Simulation summary

## reaction Ir(Me-amd)(CO)2(g) + SiH2Cl2(g) → IrSi(s) + 1/2 CH3CHNCH3(g) + 1/2 CH3NCCH2(g) + CH2NH(g) + 2 CO(g) + 2 HCl(g), Me-amd: N,N'-dimethylacetamidinate
RPBE//rev-vdW-DF2 results
remark: this method missed its lab check, putting depositions too far uphill
electronic reaction energy: 2.89 eV
reaction free energy with each gas at 1 bar (200 °C): -0.08 eV
reaction free energy with each gas at 1 bar (300 °C): -0.64 eV
reaction free energy with each gas at 1 bar (400 °C): -1.19 eV